Computed values

Crystal	Space group	Theory	Result
CeGe₂Pd₂	I4/mmm, tetragonal	DFT (r2SCAN)	D(E_F) 0.57 per eV per atom
Mo₅V₄W₄	C2/m, monoclinic	DFT (r2SCAN)	shortest V–V distance 2.62 angstrom; nearest-neighbour V–Mo distance 2.63 angstrom; nearest-neighbour W–Mo distance 2.65 angstrom
MgRh2In	Fm-3m	DFT (r2SCAN)	mean atomic volume 15.6 Å3/atom
Ca₂Pd₃PtSi₄	P4̄m2, tetragonal	DFT (r2SCAN)	mean atomic volume 17.4 Å3/atom
BPt₂	Fddd, orthorhombic	DFT (r2SCAN)	average QTAIM charge of Pt -0.24 e; average QTAIM charge of B 0.48 e
AgPd₄Pt₂	R3̄m, rhombohedral	DFT (r2SCAN)	Re ε_r at 633 nm wavelength -16; imaginary dielectric function ε_2(633 nm) 18
Mo₂Ni₃O₁₁Se	P1̄, triclinic	hybrid DFT (HSE06)	calculated minimum vertical gap between the valence and conduction bands 3.67 eV
Ag₃Zn₄	P6₃/m, hexagonal	DFT (r2SCAN)	unscreened Drude plasma energy 7.39 eV; lowest unscreened intraband plasma energy over electric-field directions 6.68 eV; energy of the lowest-lying plasmon 9.48 eV; plasmonic quality factor −ε_1/ε_2 at 633 nm 2.2; solar absorptance α_s (opaque) 19 %; visible transmittance T_vis at a film thickness of 10 nm 36 %
Ag₂Cl₆ITl	P1, triclinic	r²SCAN+rVV10	main component V_zz of the EFG tensor at Tl -21.9 ×10²¹ V/m²; EFG asymmetry (Tl) 0.99; main component V_zz of the EFG tensor at I 171 ×10²¹ V/m²; EFG asymmetry (I) 0.13; magnitude of C_Q(I) 2851 MHz; highest pure quadrupole resonance frequency of iodine 852 MHz
Al₄Au₂SiY	P4/nmm, tetragonal	DFT (r2SCAN)	unscreened Drude plasma energy 4.30 eV; lowest unscreened intraband plasma energy over electric-field directions 3.85 eV; energy of the lowest-lying plasmon 15.12 eV; solar absorptance α_s (opaque) 44 %; visible transmittance T_vis at a film thickness of 10 nm 21 %; spectral extent of optical hyperbolicity 0.00 eV
As₅Ba₈F	I4̄, tetragonal	r²SCAN + SOC	bandgap (r2SCAN, SOC included) 1.13 eV
BFe₂Si₂Y	P4/mmm, tetragonal	DFT (r2SCAN)	Y 4d orbital occupancy per atom 2.3; Y 4d-band center vs. E_F (occupied states) -3.38 eV; Fe 3d orbital occupancy per atom 6.9; Fe 3d-band center vs. E_F (occupied states) -2.82 eV; Si 3p orbital occupancy per atom 2.9; Si 3p-band center vs. E_F (occupied states) -4.08 eV
K₃O₉ScU₂	P3̄m1, trigonal	r²SCAN shifted to the HSE06 gap	threshold energy for direct absorption of 1 per micrometer 4.21 eV; calculated E_onset − E_g 0.57 eV; threshold energy for direct absorption of 10 per micrometer 4.28 eV; α_dir(589 nm) 0.00 per μm; ideal solar cell efficiency η (thickness L = 0.5 μm, direct absorption) 0.0 %
CuRbS₄Sm₂	Cmcm, orthorhombic	DFT (r2SCAN)	shear modulus G 32.0 GPa; elastic modulus 80.6 GPa; Poisson ratio (ν) 0.26; crystal density 4.89 g/cm3; hydrostatic bulk modulus 55.3 GPa; universal anisotropy index (5G_V/G_R + K_V/K_R − 6) 0.29
F₅KPd	C2/c, monoclinic	r²SCAN + SOC	SOC-induced valence-band spin splitting 0.00 meV; linear-in-k valence-band spin-splitting parameter 0.00 eV Å; CB spin splitting 0.00 meV; spin-splitting coefficient α for conduction electrons 0.00 eV Å
Ba₂Cu	I4/mmm, tetragonal	r²SCAN+rVV10	colour parameter L* 70; a* value 7; b* coordinate in CIELAB colour space 4; CIELAB chroma C* 8
Na₂O₆TiU	R3, rhombohedral	DFT (r2SCAN)	shear modulus G 28.1 GPa; elastic modulus 75.3 GPa; Poisson ratio (ν) 0.34; crystal density 5.31 g/cm3; hydrostatic bulk modulus 66.0 GPa; universal anisotropy index (5G_V/G_R + K_V/K_R − 6) 2.3
C₁₁H₁₇ClO₂	P1̄, triclinic	DFT (r2SCAN)	band gap E_g neglecting spin-orbit coupling (r2SCAN) 4.60 eV
AuCoHf₄P₂	Pm, monoclinic	DFT (r2SCAN)	nearest-neighbour Co–P distance 2.33 angstrom; nearest-neighbour Au–P distance 2.56 angstrom; nearest-neighbour Hf–Co distance 2.59 angstrom; nearest-neighbour Hf–P distance 2.59 angstrom
Cr₃CsTe₅	C2/m, monoclinic	r²SCAN+rVV10	net magnetic moment μ 1.00 μ_B/atom
NiRh₄Zn	C2/m, monoclinic	DFT (r2SCAN)	Ni 3d contribution to N(E_F) in states per eV per Ni atom 1.00; Rh 4d contribution to N(E_F) in states per eV per Rh atom 1.58; Zn 3d contribution to N(E_F) in states per eV per Zn atom 0.029
Rb2H2Se	C2/c	r²SCAN+rVV10	main component V_zz of the EFG tensor at Rb 1.30 ×10²¹ V/m²; EFG asymmetry (Rb) 0.16; magnitude of C_Q(Rb) 4.20 MHz; highest pure quadrupole resonance frequency of rubidium 2.11 MHz; main component V_zz of the EFG tensor at H 3.04 ×10²¹ V/m²; EFG asymmetry (H) 0.00
LiAgIn2S4	I-42m	r²SCAN shifted to the HSE06 gap	calculated E_onset − E_g 0.05 eV; threshold energy for direct absorption of 10 per micrometer 3.41 eV; α_dir(589 nm) 0.00 per μm; ideal solar cell efficiency η (thickness L = 0.5 μm, direct absorption) 18.0 %
O₄TaV	I4₁md, tetragonal	hybrid DFT (HSE06)	calculated band gap 2.81 eV
K₅Mn₂S₆	C2/c, monoclinic	r²SCAN+rVV10	net magnetic moment μ 0.00 μ_B/atom
CoMnSi₂Y₂	P4̄m2, tetragonal	DFT (r2SCAN)	Re ε_r at 633 nm wavelength 2.6; imaginary dielectric function ε_2(633 nm) 17
orthorhombic perovskite NaO₃Os	-	DFT (r2SCAN)	average QTAIM charge of Na 0.89 e; average QTAIM charge of Os 2.39 e; average QTAIM charge of O -1.09 e
Co₃GaMo₂	P6₃/mmc, hexagonal	DFT (r2SCAN)	mean atomic volume 12.8 Å3/atom
InIr₅Ti₄	P4/mmm, tetragonal	DFT (r2SCAN)	nearest-neighbour Ti–Ir distance 2.65 angstrom; nearest-neighbour Ir–In distance 2.82 angstrom
Co₂IrLa₈	C2/m, monoclinic	DFT (r2SCAN)	D(E_F) 0.94 per eV per atom
BrInS₂Sn	P2₁/m, monoclinic	r²SCAN+rVV10	energy above hull (E_hull) 48 meV/atom; cohesion energy 3.44 eV atom⁻¹; crystal density 4.53 g/cm3; formation energy with SOC -0.687 eV atom⁻¹
C22H18Ag4N4O8	P-1	r²SCAN+rVV10	nearest-neighbour C–H distance 1.08 angstrom; nearest-neighbour C–O distance 1.24 angstrom; nearest-neighbour C–N distance 1.33 angstrom; shortest C–C distance 1.39 angstrom; nearest-neighbour Ag–N distance 2.20 angstrom